Computed values

Crystal; Case; Functional; Remark; Result
the reaction HCOOH* → HCOO* + H* on Mo(110) precovered with 2.3 (Cp) per nm²; 1.75 nm² cell; harmonic transition-state theory on optB88-vdW//rev-vdW-DF2; the same calculation in rev-vdW-DF2 missed its lab check on clean surfaces' barriers; "decadic logarithm of the forward rate coefficient in s⁻¹ at 200 °C 8.4; decadic logarithm of the forward rate coefficient in s⁻¹ at 300 °C 9.2; decadic logarithm of the forward rate coefficient in s⁻¹ at 400 °C 9.7; log10 of the backward rate constant in site⁻¹ s⁻¹ at 300 °C and unit coverages -2.6"
reaction CH3C(CH)CH2* + O* → CH2C(CH)CH2* + OH* on the Ru(10-15) surface; -; harmonic transition-state theory on optB88-vdW//rev-vdW-DF2; the same calculation in rev-vdW-DF2 missed its lab check on barriers; "common logarithm of the rate constant of the forward reaction in s⁻¹ per site, at 200 °C and unit coverages -2.9; common logarithm of the rate constant of the forward reaction in s⁻¹ per site, at 300 °C and unit coverages -0.3; common logarithm of the rate constant of the forward reaction in s⁻¹ per site, at 400 °C and unit coverages 1.6; log10 of the backward rate constant in site⁻¹ s⁻¹ at 300 °C and unit coverages -2.3"